Calculated properties

Calculations on (1-ethyl-1,4-cyclohexadiene)(ethylbenzene)ruthenium adsorbed on a full inhibitor layer of (dimethylamino)trimethylsilane (bound by SiMe3(NMe2) + H* → SiC3H9* + C2H7N; 2.8 per nm²), less one molecule per cell, on amorphous SiO2 with 4.1 OH per nm² (1.45 nm² cell, gas at 10 Pa) with transition-state theory on r2SCAN+rVV10 (remark: not checked against measurements; one patch of a glass that a learned potential made; the slab has a lower form; with estimated vibrations) yield a log10 θ_mol,eq (fractional, non-reactive) at 250 °C of -7.8.